* TiNb5C5 (space group C2/m): r²SCAN atomic volume 11.9 Å³/atom
* Al16Ti7OsO40 (space group Fmm2, No. 42): r²SCAN (remark: the magnetic order is undecided) site magnetic moment (max.) 0.93 μ_B, net magnetization 0.04 T, lowest energy among non-FM spin configurations, referenced to FM 0.0 meV per magnetic atom
* Pb2InI5(100) surface (space group I4/mcm, No. 140): r2SCAN+rVV10 surface energy per unit area 0.24 J m-2
* Pt2InBi(20-21) surface (space group P-6m2, No. 187): r²SCAN surface energy per unit area 0.98 J m-2